crystal & case & method & remark & charge state stable throughout the band gap of Si$_{0.75}$Ge$_{0.25}$ [e] \\
\hline
Si dangling bond (backed by two O and one Si) with added O near the interface of SiO2 on Si0.75Ge0.25(110) strained to Si & 1.4 Å from interface 1 on the amorphous SiO$_2$ side & HSE06 & one site in one model; shallow levels aren't counted; a lower structure may be missing; the passivant also bonds to other atoms & -1 \\